First-principles data

r2SCAN on r2SCAN+rVV10 geometries gives a C atom (in C7H11Ru; bonded to H, 2 C and Ru) of the adsorbed product of the step O-H* + Ru(EtCp)(dmpd) → O-Ru(dmpd)* + EtCpH (dmpd = 2,4-dimethylpentadienyl) on α-cristobalite SiO2(101) slab with single (Q3) silanols at a coverage of 4.9 nm⁻² (coverage 0.61 per nm²) (remark: the product may have lower forms) a Bader charge of C (ground state) of -0.12 e, a Bader charge of C (with the core hole, counting its charge) of -1.20 e and an adsorbate's gain of Bader electrons with the core hole (which overstates the charge transfer) of 0.18.
ωB97M-V//r2SCAN+rVV10 gives the reaction O-H* + Ru(tmm)(CO)3 → O-Ru(CO)3(tmm·H)* (Ru(tmm)(CO)3 = tricarbonyl(trimethylenemethane)ruthenium) at a full inhibitor layer of trimethoxy(propyl)silane (bound by Si(nPr)(OMe)3 + H* → SiC5H13O2* + CH4O; 2.5 per nm²) on amorphous HfO2 with 6.7 OH per nm² (1.19 nm² cell) (remark: not checked against measurements; from a constrained structure, not a true saddle; one patch of a glass that a learned potential made) a transition-state energy (relative to the separated reactants) of 3.57 eV, an activation barrier (from the adsorbed state) of 4.15 eV and a shift of the transition-state energy by the inhibitor (inhibited less uninhibited surface, each at its best site) of 3.01 eV.